DFT-PBEsol predicts that Ge substituting for Si in Bi2Si2O7 [C2/m] (1 in 6) has an energy of substitution of 3.49 eV.

PET-MAD-S 1.6 (machine-learned potential) gives Si on the In site in PdIn [Pm-3m, no. 221] (substitution level 1/16) an energy of substitution of 0.58 eV.

optB88-vdW predicts that Bi substituting for Hf in HfPtSi [Pnma] (1 in 8) (remark: doubtful: it includes the strain energy of another functional's geometry) has an energy of substitution of 4.81 eV.

PET-OMat-S (machine-learned potential) gives Cr substituting for Cu in MgCu2SiS4 [Pmn21] (1 in 8) an energy of substitution of 0.90 eV.

DFT-PBEsol predicts that Y on the Ca site in brownmillerite-type dicalcium aluminate (substitution level 1/8) has an energy of substitution of 0.77 eV.

DFT-r2SCAN gives O on the F site in a sheet of AcFBrI (substitution level 1/9) an energy of substitution of 3.30 eV.

r2SCAN+rVV10 gives Cu substituting for Ag in B11 TiAg [P4/nmm] (1 in 16) an energy of substitution of 0.22 eV.

BEEF-vdW gives N substituting for O in Ra2YOsO6 [Fm-3m] (1 in 18) (remark: not the ground state; doubtful: it includes the strain energy of another functional's geometry) an energy of substitution of 4.40 eV.

r2SCAN+SOC gives In on the B site in Ni$_2$B (dinickel boride) [I4/mcm, no. 140] (substitution level 1/8) an energy of substitution of 4.03 eV.

PBEsol+D3 predicts that Ge substituting for In (site 2 of 3) in In3PAs2 [P21] (1 in 12) (remark: doubtful: it includes the strain energy of another functional's geometry) has an energy of substitution of 0.92 eV.

DFT-HSE06 predicts that Hf on the Nb site in NbS (niobium monosulfide) [P-3m1, no. 164] (substitution level 1/18) has an energy of substitution of -0.96 eV.

MACE-MPA-0 (machine-learned potential) predicts that Cu on the Pd site (next to 8 Pd and 4 Te) in Pd$_5$Au$_2$Te [C2/m, no. 12] (substitution level 1/20) has an energy of substitution of 0.00 eV.

DFT-HSE06 predicts that Ga on the B site in Mg$_2$Rh$_5$AlB$_2$ [P4/mbm, no. 127] (substitution level 1/8) (remark: doubtful: it includes the strain energy of another functional's geometry) has an energy of substitution of 1.48 eV.

r2SCAN+SOC gives Al substituting for Ga in Sc4Rh2PtGa [R-3m] (1 in 4) (remark: doubtful: it includes the strain energy of another functional's geometry) an energy of substitution of 0.39 eV.

DFT-PBEsol gives Au substituting for Hg in Cd3HgS3Se [Cm] (1 in 4) an energy of substitution of 1.26 eV.

optPBE-vdW predicts that Mn on the Ge site (6-fold site) in Ge$_3$N$_4$ (germanium nitride) [I4$_1$/amd, no. 141] (substitution level 1/12) (remark: doubtful: it includes the strain energy of another functional's geometry) has an energy of substitution of -0.91 eV.

DFT-HSE06 gives Zn on the Na site in NaTlO$_2$ [I4$_1$/amd, no. 141] (substitution level 1/8) (remark: doubtful: it includes the strain energy of another functional's geometry) an energy of substitution of 1.03 eV.

r2SCAN+D3(BJ)-ATM predicts that Sb substituting for Te (site 7 of 8) in NbWMo2Te8 [Pm] (1 in 32) (remark: doubtful: it includes the strain energy of another functional's geometry) has an energy of substitution of 0.71 eV.

r2SCAN+rVV10 gives Sb on the Se site in Nb$_3$WSeTe$_7$ [Cm, no. 8] (substitution level 1/4) (remark: doubtful: the cells may differ in a second way, such as a distortion that only some of them made, so their differences needn't come from the stated change) an energy of substitution of 1.32 eV.

SevenNet-l3i5 (machine-learned potential) gives Ga substituting for Zn in Ca3Cu2Zn2Sb4 [P-3m1] (1 in 6) an energy of substitution of 0.21 eV.

DFT-PBEsol predicts that Al on the Co site in inverse Heusler Mn$_2$CoGa [F-43m, no. 216] (substitution level 1/8) (remark: doubtful) has an energy of substitution of 0.63 eV.

r2SCAN+SOC gives C substituting for P in Al2PBi [I-42d] (1 in 8) an energy of substitution of 1.98 eV.

DFT-HSE06 predicts that Mg on the Ga site (site 2 of 7) in InGa$_7$N$_8$ [Pm, no. 6] (substitution level 1/14) has an energy of substitution of 1.74 eV.

PET-OMAD-S (machine-learned potential) gives Hg on the Zn site in La$_4$Pt$_3$Zn [Pmm2, no. 25] (substitution level 1/4) an energy of substitution of -0.45 eV.

r2SCAN+D4+SOC gives Sb on the Zn site (site 1 of 4) in Cd$_2$Zn$_4$SeTe$_5$ [P1, no. 1] (substitution level 1/8) an energy of substitution of 2.52 eV.

PET-MAD-S 1.6 (machine-learned potential) gives Ge substituting for Bi (next to 4 Bi and 4 La) in LaGaBi2 [P6/mmm] (1 in 24) an energy of substitution of 0.63 eV.

DFT-PBEsol gives Ni on the Al site (14-fold site) in Ru$_2$PtAl$_3$ [Cmmm, no. 65] (substitution level 1/12) an energy of substitution of 2.19 eV.

r2SCAN+rVV10 predicts that Ge substituting for Al (next to 6 Al, 4 Ni and 4 Ru) in RuRhNiAl3 [P4mm] (1 in 12) has an energy of substitution of 0.94 eV.

r2SCAN+D3(BJ)-ATM gives vanadium on the Cd site in CdHg$_2$SeTe$_2$ [I-4m2, no. 119] (substitution level 1/5) (remark: doubtful) an energy of substitution of 0.69 eV.

DFT-PBEsol gives Gd substituting for Ti in Ti3Sn [Pm-3m] (1 in 24) an energy of substitution of 0.52 eV.

r2SCAN+rVV10 predicts that Cl substituting for S in SiSSe [P-1] (1 in 12) (remark: doubtful: it includes the strain energy of another functional's geometry) has an energy of substitution of 0.85 eV.

DFT-HSE06 predicts that C on the N site (next to 3 Ta and 3 Ti) in Ti$_2$TaW$_2$N$_5$ [P3m1, no. 156] (substitution level 1/20) has an energy of substitution of 1.80 eV.